Calculated properties

According to DFT-r2SCAN, a (110) film of Co5Pt4 (about 11 Å thick ({100} on the underlying cubic axes)) has a DOS near EF (about ±0.2 eV) of 0.828 states/eV per atom, a spin polarization near the Fermi level of -64.97 % and a largest single-site spin moment (m_max) of 2.140 μB.